DFT results

When carbon interstitial near the interface of nitrided SiO2 on polar 4H-SiC surfaces (5.9 Å into the 4H-SiC from interface 1, the Si face, (0001), of 4H-SiC against nitrided SiO2, bonded to 1 C + 2 Si at charge +2, bonded to 1 C + 3 Si at charge -2) is calculated with r²SCAN (remark: one site in one model; shallow levels aren't counted; its rebonding leaves an atom further out short of a bond), the lowest-formation-energy charge state with the Fermi level at the valence band edge of 4H-SiC is 2 e and the lowest-formation-energy charge state at the 4H-SiC conduction band minimum is -2 e.